MoWS3Te (P3m1, #156), P replacing S (P_{S}) (site 2 of 3), +3% biaxial strain in the (0001) plane (indexed on the ordered cell), 1 in 12 | PBE+D3(BJ) | substitutional energy 1.36 eV
TaCrO4 (I41md, #109), (110) face, 9.3 Å thin film | DFT (PBEsol) | VBM depth below vacuum 5.98 eV
antiperovskite PbCa3O | DFT (PBEsol) | frequency of the highest optical mode at Γ in the computed cell 286.4 cm-1
HfRe2 (P63/mmc), (10-10) surface, 9.0 Å film | DFT (PBEsol) | specific surface energy 3.15 J/m²
AlSb, (110)-cut slab, thickness t ≈ 9 Å | HSE06@PBE | conduction band minimum below the vacuum level 3.90 eV
NiCoSi4 (P4/nmm, #129), Ga replacing Si (Ga_{Si}) (next to 2 Co, 2 Ni and 6 Si), 1 out of 32 | DFT (PBEsol) | density of states within about 0.4 eV of the Fermi energy 0.208 states/eV per atom
Al2Ga3As3Sb2 (R3m, #160) | PET-OMat-S (machine-learned potential) | modulus of rigidity (Hill average) 32.41 GPa | Young's modulus E in the Hill approximation 81.04 GPa | elastic stiffness coefficient c11 100.9 GPa | elastic stiffness coefficient c12 31.98 GPa | elastic stiffness coefficient c13 27.28 GPa | elastic stiffness coefficient c33 111.8 GPa
TiO2 (Pnma, #62), (001) face, 13.5 Å thin film | rSCAN (remark: doubtful: it includes the strain energy of another functional's geometry) | specific surface energy 0.83 J/m² [experiment: TiO2 (rutile, P42/mnm): mean surface energy 2.2 J/m² (anhydrous surface)]
Ga3AsSb2 (P3m1, #156), (11-20) face, 4.3 Å thin film | DFT (PBE) | mean NN distance 2.548 Å | film thickness measured between the outermost atomic centers 2.901 Å | smallest interatomic separation 2.449 Å
AuInSb2 (R3m, #160) | PET-MAD-S 1.6 (machine-learned potential) | cell volume per atom 31.7 Å^3/atom
GeSi3O8 (C2, #5), neutral O vacancy (V_{O}) (site 3 of 4), 24-atom host supercell | PBE0@PBE | calculated largest gap near E_F 6.889 eV | calculated energy of the lowest unoccupied state relative to the highest occupied state 6.889 eV
AuNi (R-3m, #166), (10-10) face, 6.5 Å thin film | DFT (PBE) | work function 5.17 eV
Li2ZnSi2O6 (P2) | rigid-ion Morse (force field) | cell volume per atom 12.9 Å^3/atom
MgZnO2 (P3m1), (11-20) surface, 6.6 Å film | rigid-ion Morse (force field) | specific surface energy 1.27 J/m²
OsRb2Br6 (Fm-3m, #225) | DFT (r2SCAN) | net magnetization 0.22 μ_B/atom
La4Se3O4 (Amm2), neutral La vacancy (site 2 of 3), 33-atom cell, from the pure elements | optB86b-vdW (remark: doubtful: it includes the strain energy of another functional's geometry) | E_form 10.08 eV
W3TaSe4Te4 (P3m1, #156), Br replacing Te (Br_{Te}) (site 2 of 4), 1 out of 12 | DFT (r2SCAN) (remark: doubtful: it includes the strain energy of another functional's geometry) | substitutional energy 0.77 eV
CsCaBr3 (P63/mmc) | DFT (r2SCAN) | calculated E_g (direct) 4.814 eV
Ta2WNbS6Se2 (Pm, #6) | PBE+D3(BJ) | average distance between W and its 6 nearest neighbours 2.430 Å | average distance between Nb and its 6 nearest neighbours 2.520 Å
Cs2ClBr (R-3m, #166), (10-10) face, 8.9 Å thin film | DFT (PBE) | calculated E_g (direct) 3.189 eV
graphite (C) (P63/mmc, #194), 2D form, 3-layer | rev-vdW-DF2 | cleavage energy 0.39 J/m²
CuPt-ordered Ga2AsSb, (11-20) face, 4.2 Å thin film | PET-OMat-S (machine-learned potential) | specific surface energy 0.37 J/m²
NbTaLi2O6 (R3, #146), neutral Ta antisite on the Nb site (Ta_{Nb}), 40-atom host supercell | WC | calculated largest gap near E_F 3.437 eV | calculated energy of the lowest unoccupied state relative to the highest occupied state 3.437 eV
Ba2Ag2CS (P-6m2), neutral Ba vacancy, 24-atom cell | PBE+D3 | density of states within about 0.4 eV of the Fermi energy 0.363 states/eV per atom